am-InGaZnO4, O atom (bonded to 2 In, 1 Ga and 1 Zn; 3.43 Å from the defect) at an O vacancy (charge +2; the missing O was bonded to 2 In and 1 Zn; nearest metals Zn at 2.0 Å, In at 2.1 Å, In at 2.3 Å, Zn at 2.7 Å and Zn at 3.1 Å) by r2SCAN (remark: not checked against measurements; a learned potential made the glass; without the cell's charged background, about 0.2 eV higher per unit of positive charge; with the core hole its sign may differ) → initial-state O 1s core-level binding energy shift relative to the O average in the defect-free film 0.25 eV, O 1s binding energy shift in the initial-state approximation, relative to the same atom without the defect -0.12 eV